DFT results

[r2SCAN] non-crystalline InGaZnO4 formed by cooling at 3 kelvin per picosecond, In atom (neighbours O at 2.17, 2.17, 2.19, 2.24, 2.28 and 2.31 Å; nearest metal Ga at 3.14 Å; 3.12 Å from the defect) at interstitial H (charge +1; as a hydroxyl; nearest metals Ga at 2.3 Å, In at 2.5 Å, In at 2.8 Å, In at 3.1 Å and Zn at 3.2 Å) (remark: such values missed their lab check, which had only other elements; a learned potential made the glass): ¹¹⁵In C_Q = 147 MHz, EFG asymmetry parameter η = 0.81
[r2SCAN ΔSCF on r2SCAN+rVV10 geometries] bare Mo(110), N atom (bonded to 2 H and C, and to Mo of the surface) of intact adsorbed BuNH2, coverage 0.89 per nm² (remark: not checked against measurements): core-level N 1s binding-energy shift (relative to N bonded to 2 H and C in gaseous BuNH2, after adding the adsorbate-free surface's work function) = -0.13 eV, initial-state part of the N 1s shift (relative to N bonded to 2 H and C in gaseous BuNH2, after adding the adsorbate-free surface's work function) = 2.87 eV, final-state (screening) part of the N 1s shift (relative to N bonded to 2 H and C in gaseous BuNH2, after adding the adsorbate-free surface's work function) = -3.00 eV
[LAK on r2SCAN geometries] In-Ga-Zn oxide (amorphous, 4:1:1 metal atomic ratio), O atom (bonded to 2 In and 1 Ga; 3.07 Å from the defect) at interstitial H (charge -1; as a hydroxyl; nearest metals Ga at 2.4 Å, In at 2.6 Å, In at 2.7 Å, In at 2.8 Å and In at 3.2 Å) (remark: such values missed their lab check; a learned potential made the glass; metals trap two of the electrons, and in HSE06 such forms are almost never as stable as charge +1; includes a lasting rearrangement of the glass): ¹⁷O quadrupole coupling C_Q (eQV_zz/h) = 5.32 MHz
[r2SCAN+rVV10] freestanding (010)-oriented monoclinic HfO2 (P21/c) thin film with a thickness of 5 cation layers, before adsorption (remark: not checked against measurements; it may have no barrier to the lower form; only metastable): magnitude of the in-plane relative cation–anion displacement in the middle of the slab = 0.057 Å, magnitude of the out-of-plane cation off-centering relative to the anions at the slab center = 0.022 Å
[r2SCAN+rVV10] clean CoSi2(111) surface with Si–Co–Si trilayer termination, C atom (in C4F5; bonded to 2 C, and to Co of the surface) of reacted hexafluorobutadiene (split into C4F5 (on Co and Si) and F (on Si)), adsorbate coverage of 0.91 per nm² (remark: other products may be lower): d_min(C–C) = 1.34 Å, longest C–C bond length = 1.49 Å, d(C–Co_surf) = 2.00 Å, z − z(top heavy atom of the adsorbate-free surface) = 1.5 Å
[r2SCAN] 4H-SiC [P63mc], iron interstitial (Fe(i)), spin state with total moment 3 μB for defect charge +1 and 2 μB for defect charge 0, metastable form of the defect at charge +1 (remark: the carrier changes its orbital on the way; from an extrapolated curve; such barriers missed their lab check, and real ones can be far lower): classical electron capture barrier at charge +1 from the configuration coordinate diagram = 1.47 eV, hole capture barrier E_b (classical, CCD, initial charge state q = 0) = 0.41 eV
[r2SCAN] AlN [P63mc], Cd on Al's site at the prismatic stacking fault on (11-20), 1/2[1-101] shift, net charge -1 in units of the elementary charge: QTAIM charge of Cd in the site adjacent to the fault plane = 0.96 e, nearest-neighbour distance of Cd at the site closest to the fault plane = 2.106 Å, Bader charge on Cd in the bulk-like region far from the fault = 0.97 e, shortest bond length of Cd in the bulk-like region away from the fault = 2.166 Å
[r2SCAN] IrSi [Pnma], silicon vacancy (VSi) (remark: the crystal distorts easily, so it may depend on the cell; may depend on the cell's size): relaxation volume in a 192-site supercell = -5.6 Å3, shortest vacancy–Ir distance = 2.40 Å
[r2SCAN+rVV10] AlN (wurtzite), In content 33.3% of cation sites, (0001) film, -3% biaxial strain, one Al32In16N48 SQS (remark: not checked against measurements): longitudinal acoustic velocity along c (open circuit) = 8.96 km/s
[r2SCAN+rVV10] layered hexagonal Al0.75Sc0.25N alloyed with Y (8.33% of the cation sublattice), flat layers imposed, in-plane lattice fixed to that of wurtzite (0001) at -2% biaxial strain, one Al32Sc12Y4N48 special quasirandom structure (remark: not checked against measurements): a = 3.218 Å, lattice parameter c = 4.691 Å
[TASK on r2SCAN geometries] P-doped 3C-SiC (F-43m) with 6.25% of the C sites substituted (3.0×10²¹ cm⁻³), periodic dopants in the neutral charge state, lattice vectors of the r2SCAN-relaxed undoped host, spin-orbit effects omitted (remark: not checked against measurements): Fermi energy above the conduction band edge for jellium doping of the pure host to the same electron density = 1.040 eV
[HSE06] polar Pca2₁ phase of HfO2 with 12.5 cat.% Y and 12.5 cat.% Nb, fully relaxed, single Hf24Y4Nb4O64 SQS (remark: not checked against measurements): B_H = 181 GPa, shear modulus G (VRH) = 103 GPa
[HSE06 ΔSCF on r2SCAN+rVV10 geometries] dried amorphous SiO2, with strained, exposed Si and 1.4 free OH per nm², surface O atom (bonded to Si, and to C of the adsorbate; 1.8 Å below the adsorbate-free surface's top heavy atom) beside reacted CoCp(CO)2 (inserted into a surface Si-O bond), coverage 0.69 per nm² (remark: its lab check passed, but had no case like this; one small patch, and a learned potential made the glass; the surface is metastable, as it has a lower form; other products may be lower): O 1s core ionization energy (relative to the vacuum level of the surface with no adsorbate, calibrated using one experimental peak) = 538.19 eV, O 1s core-level shift with respect to the substrate line = 0.03 eV
[RPBE//r2SCAN+rVV10] initially bare GaN(10-10), after adsorbing 3.0 HF per nm², 0.99 nm² cell: modification-induced vacuum level shift, measured against the potential deep inside the slab = 1.16 eV
[a collision-limit estimate on ωB97M-V//PBE0-D3(BJ)] gas-phase reaction PtCl2 → PtCl + Cl (remark: not checked against measurements; spin-orbit coupling is treated only roughly; the program warned about an electronic state): upper limit of log10 k∞ (k∞ in s⁻¹) at 200 °C = -19.0, upper limit of log10 k∞ (k∞ in s⁻¹) at 300 °C = -12.7, upper limit of log10 k∞ (k∞ in s⁻¹) at 400 °C = -8.3
[r2SCAN ΔSCF on r2SCAN+rVV10 geometries] Ru(0001) with a quarter monolayer of atomic oxygen adsorbed at hcp hollows in a (2×2) arrangement, surface Ru atom (bonded to O and 9 Ru, and to C of the adsorbate; 1.1 Å below the adsorbate-free surface's top heavy atom; one of 2 alike) beside reacted RuCpEt(CO)2 (split into C7H5O2Ru (on Ru) and C2H5 (on Ru)), adsorbate coverage of 0.99 per nm² (remark: its lab check passed, but had no case like this; other products may be lower): BE(Ru 3d5/2) relative to the Fermi edge with single-line experimental calibration = 280.21 eV, Ru 3d5/2 core-level shift with respect to the substrate line = 0.21 eV, initial-state part of BE(Ru 3d5/2) − BE(substrate Ru 3d5/2) = 0.20 eV, final-state component of the Ru 3d5/2 CLS (referenced to the substrate line) = 0.01 eV
[ωB97M-V//ωB97X-D3(BJ)] the gas-phase dissociative electron attachment e⁻ + GaMe2(OAc) → GaMe(OAc) + CH3⁻ (remark: not checked against measurements): thermodynamic threshold energy at 0 K = 3.29 eV
[r2SCAN-D4//PBE0-D3(BJ)] gas-phase reaction [NbH5]2 → 2 NbH5 (remark: not checked against measurements): enthalpy of dissociation at 298 K = 291.7 kJ mol⁻¹
[PBEsol ΔSCF on r2SCAN geometries] Si, germanium interstitial (Ge(i)), charge 0, atom: Ge with 7 Si at 2.37 to 2.91 Å, part of the defect (remark: such values missed their lab check; one k-point can split like atoms by about 0.3 eV): Ge 2p XPS chemical shift vs. Ge on the Si site (q = 0) = 0.02 eV
[RPBE//rev-vdW-DF2] loss of one Cl atom from adsorbed Al(CH3)2Cl2 to the Al/Ir-terminated IrAl(110) surface, leaving Al(CH3)2Cl* and Cl* (remark: this method puts whole depositions too far uphill): ΔE_r (each adsorbed species calculated separately) = -0.67 eV
[harmonic transition-state theory on rev-vdW-DF2] reaction Ta(NH2)Cp(CO)* → TaCp(NH)(CO)* + H* on N-terminated ε-TaN(10-11) (remark: this method missed its lab check on barriers): log10(k_1/s⁻¹), forward step, T = 200 °C = 3.9, log10(k_1/s⁻¹), forward step, T = 300 °C = 5.6, log10(k_1/s⁻¹), forward step, T = 400 °C = 6.7, log10 of the reverse rate constant in s⁻¹ at 300 °C, per site at unit coverages = -1.9
[ωB97M-V//ωB97X-D3(BJ)] the gas-phase dissociation Mo(cod)(CO)3⁺ → Mo(CO)3 + cod⁺, cod: 1,5-cyclooctadiene (remark: not checked against measurements; far from the other functionals): dissociation energy (T = 0 K) = 4.25 eV
[ωB97M-V/SMD//B3LYP-D4] oxidative reaction between the HO2⁻ ion and the Ge–H bond of GeH(SiH3)(OH)–H (model cluster for SiGe) in aqueous medium, 3 additional explicit water molecules, 1 M etchant, stepwise oxidation (remark: this method missed its lab check): Gibbs free energy of the reactant complex relative to the separated reactants at 25 °C = 13.9 kJ mol⁻¹, Gibbs free energy of the intermediate (adduct) relative to the separated reactants at 25 °C = 16.7 kJ mol⁻¹, relative free energy of the product complex (PC) at 25 °C, with the sum of the isolated reactants set to zero = -364.0 kJ mol⁻¹
[LAK on r2SCAN geometries] amorphous In-Ga-Zn oxide (In:Ga:Zn = 2:1:1), O atom (bonded to 2 In and 1 Ga; 2.93 Å from the defect) at an O vacancy holding one H (charge +1; as H on metal; the missing O was bonded to 3 In and 1 Ga; nearest metals In at 2.0 Å, Ga at 2.0 Å, In at 2.7 Å, In at 3.3 Å and Ga at 3.6 Å) (remark: such values missed their lab check; a learned potential made the glass): ¹⁷O quadrupole coupling C_Q (eQV_zz/h) = 3.99 MHz